DFT results

gas-phase dissociative electron attachment e⁻ + AlCl2(OSiMe3) → AlCl2⁻ + OSiMe3 by ωB97M-V//ωB97X-D3(BJ) (remark: not checked against measurements) => thermochemical onset at 0 K 3.32 eV
monoclinic HfO2(010) between TiN(001) electrodes with 3.7 more O per nm², Hf atom (bonded to 6 O at 2.04 to 2.16 Å; 3.4 Å into the monoclinic HfO2(010) from the electrode's outer plane) in a stack by LAK ΔSCF on r²SCAN geometries (remark: atoms' shifts narrowly missed their lab check; one small model of the interface; a final state screened by an electron from the metal, up to 1 eV under the poorly screened one; the shift's zero is unsure by a few tenths of an eV; the frozen core made Hf's shifts 21% too large in test molecules) => Hf 4f XPS chemical shift referenced to the average binding energy of sites 3 to 5.5 Å from the metal in monoclinic HfO2(010) 0.02 eV
an isolated pair of neutral Mg and W atoms, lowest electronic state found, relative to the separate atoms by scalar-relativistic LDA (remark: not checked against measurements) => V(r = 0.25 Å) 8422.1 eV, V(r = 0.3 Å) 5346.4 eV, V(r = 0.35 Å) 3560.4 eV, V(r = 0.4 Å) 2471.9 eV, V(r = 0.45 Å) 1765.9 eV, V(r = 0.5 Å) 1281.4 eV
otherwise hydrogen-terminated Si(110) surface, reaction Ge2H6(g) → GeH3* + GeH3* (dissociative adsorption) at two bonded surface atoms (bare Ge and bare Ge), surface cell area 1.25 nm² by transition-state theory on r²SCAN+rVV10 (remark: this method missed its lab check on barriers) => log10 of the rate in s⁻¹ per unoccupied site for gas-phase reactant at 1 Torr crossing the barrier at 400 °C -0.8, log10 of the rate in s⁻¹ per unoccupied site for gas-phase reactant at 1 Torr crossing the barrier at 600 °C -0.2, log10 of the rate in s⁻¹ per unoccupied site for gas-phase reactant at 1 Torr crossing the barrier at 800 °C 0.2, log10 of the rate in s⁻¹ per unoccupied site for gas-phase reactant at 1 Torr crossing the barrier at 1000 °C 0.6, log10 of the surface reaction rate constant in s⁻¹, starting from the adsorbed state, at 400 °C 7.1, log10 of the surface reaction rate constant in s⁻¹, starting from the adsorbed state, at 600 °C 8.3
amorphous Si3N4 with surface densities of 4.3 NH2 and 4.3 NH per nm², inhibitor layer of methanesulfonic acid (bound by MeSO3H + NH2* → CH3SO3* + NH3), 1.16 nm² surface unit cell by r²SCAN+rVV10 (remark: this method missed its lab check on layers' densities and losses; one patch of a glass that a learned potential made; the slab has a lower form) => saturation coverage, until sites run out or further molecules gain over 0.8 eV less than the first 3.4 molecules per nm²
monoclinic (P21/c) ZrO2 with Y on 6.25% of the cation sites and Ta on 6.25% of the cation sites, clamped to the polar phase's (001) plane at +2% biaxial strain, in its own lowest orientation, one quasi-random Zr28Y2Ta2O64 cell by HSE06 on r²SCAN+rVV10 geometries (remark: not checked against measurements) => computed energy band gap (counting any defect levels) 5.1 eV
Ca/Zr co-substituted wurtzite AlN with cation-site fractions of 16.7% Ca and 16.7% Zr, (0001)-oriented film at +1% biaxial strain, single Al32Ca8Zr8N48 special quasirandom structure, monodomain by r²SCAN+rVV10 (remark: this method missed its lab check) => effective d33 of a film clamped by its substrate, along the film normal 9.92 pm/V
parallel bilayer of H-MoTe2 midway between AbA BcB and AbA CaC stacking, registry given bottom first, anions in caps, symmetric dual-gate FET doping, electronic T = 300 K, frozen ions by rev-vdW-DF2 with spin-orbit coupling (remark: not checked against measurements) => F_elec w.r.t. AbA BcB stacking at a 2D hole density of 3×10¹³ cm⁻² 22.66 meV per unit cell, F_elec w.r.t. AbA BcB stacking at a 2D hole density of 1×10¹³ cm⁻² 22.72 meV per unit cell, F_elec w.r.t. AbA BcB stacking at a 2D hole density of 0.3×10¹³ cm⁻² 22.68 meV per unit cell, electronic free energy relative to AbA BcB stacking with no carriers 22.64 meV per unit cell, electronic free energy relative to AbA BcB stacking at an electron density of 0.3×10¹³ cm⁻² 22.65 meV per unit cell, electronic free energy relative to AbA BcB stacking at an electron density of 1×10¹³ cm⁻² 22.64 meV per unit cell
hfac ligand decomposition on Ru(0001) (hfac* → CF2C(O)CHC(CF3)O* + F*), hfac: hexafluoroacetylacetonate by RPBE//rev-vdW-DF2 (remark: not checked against measurements) => ΔE of reaction with adsorbates at infinite separation -0.45 eV
amorphous oxide of In and Zn in the atomic ratio 1:2, In atom (bonded to 6 O; 3.59 Å from the defect) at an O vacancy holding two H (charge +2; as one H on metal and a hydroxyl; the missing O was bonded to 2 In and 2 Zn; nearest metals Zn at 2.0 Å, In at 2.1 Å, In at 2.6 Å, Zn at 3.0 Å and Zn at 3.0 Å) by r²SCAN (remark: such values missed their lab check, which had only other elements; a learned potential made the glass) => ¹¹⁵In C_Q 117 MHz, EFG asymmetry parameter η 0.74
amorphous oxide of In and Zn in the atomic ratio 1:3, O atom (bonded to 4 Zn; 2.58 Å from the defect) at interstitial H (charge +1; as a hydroxyl; nearest metals Zn at 2.3 Å, Zn at 2.4 Å, Zn at 2.5 Å, Zn at 2.6 Å and Zn at 2.7 Å) by LAK on r²SCAN geometries (remark: such values missed their lab check; a learned potential made the glass) => ¹⁷O quadrupolar coupling constant C_Q 2.51 MHz
breakdown of CCHNC already adsorbed on Co/Si-terminated CoSi(100) into CHC* and CN* by RPBE//rev-vdW-DF2 => transition-state energy relative to the adsorbed reactant 0.92 eV